Computed values

Q: What does r2SCAN give for a (110) slab of tetragonal GeP (t_film = 5.0 Å)?
A: The average nearest-neighbor distance is 2.419 angstrom, the film thickness t from the outermost nuclear positions is 2.805 angstrom and the minimum nearest-neighbour distance is 2.419 angstrom.

Task: estimate the MACE-MPA-0 (machine-learned potential) result for neutral cobalt on the titanium site in TiCoSi (P4/nmm, #129) (vs. pure elements, 24 atoms/cell).
Answer: E_form 1.75 eV

Task: estimate the HSE06 result for a (110) slab of MnPd4Al5 (P4/mmm, #123) (t_film = 4.3 Å) (remark: doubtful).
Answer: density of electronic states g(E) within roughly 0.2 eV on either side of the Fermi level 0.347 states/eV per atom and spin polarization near the Fermi level -9.73 %

Q: What does HSE06 give for the (010) surface of NiAuSn4 (P21/c) (12.7 Å film) (remark: doubtful: it includes the strain energy of another functional's geometry)?
A: The surface energy per unit area is 0.52 J m-2.

Q: What does MACE-MPA-0 (machine-learned potential) give for Pb2SnSSe2 (P-3m1, #164)?
A: The minimum optical phonon frequency ω_min at the Γ point (imaginary modes negative) is 36.15 cm⁻¹.

Task: estimate the optB88-vdW result for selenium-site bismuth (3-fold site) in TiSe5 (Cmcm, #63) (dopant: Bi, 10%).
Answer: calculated highest occupied to lowest unoccupied eigenvalue gap 0.000 eV

Task: estimate the HSEsol result for Ni6SnTeSe (I4mm, #107).
Answer: calculated bandgap energy 0.00 eV

Task: estimate the HSE06 result for a (111) slab of Sr2Ca6Ir (Fm-3m, #225) (t_film = 13.0 Å).
Answer: workfunction 2.71 eV

Q: What does MS0 give for a (11-20) slab of RaCa2As2 (P-3m1, #164) (t_film = 9.7 Å) (remark: doubtful: it includes the strain energy of another functional's geometry)?
A: The surface energy per unit area is 0.70 J m-2.

Task: estimate the HISS+SOC result for a sheet of HfSn2S2Se4 (C2/m, #12) (2 monolayers).
Answer: calculated bandgap energy 1.26 eV

Task: estimate the PBEsol result for a (101) slab of Pt2AgGa2 (P4/mbm, #127) (t_film = 10.5 Å).
Answer: calculated bandgap energy 0.00 eV

Task: estimate the SevenNet-l3i5+D3(BJ) (machine-learned potential) result for chlorine-site selenium in Hg3As2Cl2 (P-1, #2) (on 1 of 10 sublattice sites).
Answer: substitution energy 1.03 eV

Task: estimate the PBEsol result for arsenic-site antimony in NiAs-type AlAs (P63/mmc, #194) (on 1 of 18 sublattice sites) (remark: doubtful).
Answer: density of electronic states g(E) within roughly 0.4 eV on either side of the Fermi level 0.230 states/eV per atom

Q: What does r2SCAN+rVV10 give for iridium-site ruthenium (site 1 of 2) in Sc2Ir3Rh3B4 (P2/m, #10) (on 1 of 6 sublattice sites)?
A: The density of electronic states g(E) within roughly 0.4 eV on either side of the Fermi level is 0.304 states/eV per atom, the spin polarization near the Fermi level is 15.72 % and the maximum atom-resolved spin moment is 0.210 μ_B.

Q: What does r2SCAN+SOC give for titanium-site zirconium in TiNb2Ga2 (P4/mbm, #127) (on 1 of 6 sublattice sites) (remark: doubtful: it includes the strain energy of another functional's geometry)?
A: The substitution energy is -0.07 eV.

Q: What does HSE06 give for Sn3Ge2SiC2 (Pm, #6)?
A: The density of electronic states g(E) within roughly 0.4 eV on either side of the Fermi level is 0.159 states/eV per atom.

Q: What does MS0 give for neutral interstitial helium in Ag9In2Ga (P4/mmm, #123) (vs. pure elements, 24 atoms/cell) (remark: doubtful: it includes the strain energy of another functional's geometry)?
A: The E_form is 2.77 eV.

Q: What does r2SCAN give for Mg4Au2In (R-3m, #166)?
A: The lattice constant a is 4.663 angstrom and the lattice constant c is 22.55 angstrom.

Task: estimate the HSE06 result for a (100) slab of MgPd7Sb2As2 (C2/m, #12) (t_film = 8.1 Å).
Answer: density of electronic states g(E) within roughly 0.2 eV on either side of the Fermi level 0.281 states/eV per atom

Task: estimate the ωB97X result for MoOCl4 (I4, #79).
Answer: calculated bandgap energy 6.81 eV

Task: estimate the r2SCAN result for gallium-site arsenic in hexagonal InGaO3 (P63/mmc, #194) (on 1 of 6 sublattice sites).
Answer: substitution energy 3.87 eV

Task: estimate the r2SCAN+SOC result for a (100) slab of BaTiPt (P4/nmm, #129) (t_film = 11.3 Å) (remark: doubtful: it includes the strain energy of another functional's geometry).
Answer: surface energy per unit area 1.03 J m-2

Task: estimate the HSE06 result for gold-site gallium (14-fold site) in CaNi4Au8 (C2/m, #12) (on 1 of 16 sublattice sites).
Answer: substitution energy -0.57 eV

Q: What does HISS give for Ti6Cu4In5Pb (Amm2, #38)?
A: The density of electronic states g(E) within roughly 0.4 eV on either side of the Fermi level is 0.361 states/eV per atom.